BaSrPdO2Se (No. 139) / MACE-MPA-0 (machine-learned potential) / bulk modulus K: 56 GPa
MgTi2Cu3 (No. 123) / EAM (force field) (remark: doubtful: it relaxed to a cell whose proportions differ from the given one's by over 8%) / polycrystalline shear modulus in the Voigt-Reuss-Hill approximation: 25.76 GPa / polycrystalline Young's modulus (Hill): 70.74 GPa / second-order elastic constant C11: 114.9 GPa / second-order elastic constant C12: 77.03 GPa / second-order elastic constant C13: 89.89 GPa / second-order elastic constant C33: 94.21 GPa
Ni2Cu3Al2 (No. 12) / AM05 / density of states N(E) averaged over approximately E_F ± 0.4 eV: 0.411 states/eV per atom
MnRh (No. 221), +0.8% biaxial strain in the (110) plane / HSEsol (remark: without LO-TO splitting) / highest optical phonon frequency at Γ: 236 1/cm
TiRu5Si4 (No. 123) / HSE06 / calculated VBM–CBM gap: 0.00 eV
Ge2Zn3O5 (Cm) / r²SCAN0 / mean atomic volume: 13.5 Å³ per atom
SrMg7O8 (P3m1) / PBEsol / minimum optical phonon frequency ω_min at the Γ point (imaginary modes negative): 103.9 1/cm / average electronic part of the relative permittivity: 3.203 / isotropically averaged refractive index n(λ → ∞): 1.790 / n_e − n_o: 0.007
ordered PbSe0.6Te0.4 (No. 71), at 1 GPa / r2SCAN (remark: without LO-TO splitting) / highest optical phonon frequency at Γ: 142 1/cm
Nb5MoC3N3 (No. 156) / r2SCAN / lattice parameter a: 3.003 Å / lattice parameter c: 16.52 Å / mass per unit volume: 8.218 g/cm³ / mean nearest-neighbour (NN) spacing: 2.195 Å
ordered TiSi0.5Ge0.5 (No. 10) / PBEsol (remark: without LO-TO splitting) / highest optical phonon frequency at Γ: 354 1/cm
Li2Zn (Cmcm) / SevenNet-0 (machine-learned potential) (remark: without LO-TO splitting) / highest optical phonon frequency at Γ: 324 1/cm
NaSnS2 (No. 166) / HSE06 / calculated VBM–CBM gap: 0.00 eV
YHf2N3 (No. 164) / PBEsol / density of states N(E) averaged over approximately E_F ± 0.2 eV: 0.245 states/eV per atom / polycrystalline shear modulus in the Voigt-Reuss-Hill approximation: 167.9 GPa / polycrystalline Young's modulus (Hill): 409.3 GPa / second-order elastic constant C11: 455.6 GPa / second-order elastic constant C12: 122.6 GPa / second-order elastic constant C13: 147.9 GPa
RbKNa2SeS (No. 44) / r2SCAN / mean atomic volume: 28.5 Å³ per atom
HfAg2Zn (No. 225) / MS0 / mean atomic volume: 17.0 Å³ per atom
Mg2HgZnS4 (P3m1), at 1 GPa / PBEsol / minimum optical phonon frequency ω_min at the Γ point (imaginary modes negative): 27.62 1/cm